HSE06+SOC predicts that the MgSe/In0.4375Al0.5625P heterojunction, coherently strained to (110)-oriented In0.3125Ga0.6875As has a ΔEv (MgSe relative to In0.4375Al0.5625P) of -1.25 eV, a calculated bandgap of MgSe of 3.50 eV and a calculated bandgap of In0.4375Al0.5625P of 2.06 eV.